The (110) face of cubic GaN (thickness t = 9.5 Å) was studied in DFT-LDA, where its γ_surf equals 2.2 J m-2.

NbAlSr2O6 (space group #123) was studied in SevenNet-0 (machine-learned potential), where its cell volume per atom equals 12 Å³/atom.